First-principles data

r2SCAN+SOC run on Hf2Pd3Ag (space group P4mm), neutral Hf-on-Pd antisite (next to 1 Ag, 5 Hf and 4 Pd), 24-atom cell, from the pure elements (remark: doubtful: it includes the strain energy of another functional's geometry) finished: E_f = 2.7 eV
rev-vdW-DF2 run on YCu₃Al₂ (space group P6/mmm), neutral yttrium-on-aluminum antisite defect (YAl), 54 atoms per supercell, pure elements as reference (remark: doubtful: it includes the strain energy of another functional's geometry) finished: E_f = 1.8 eV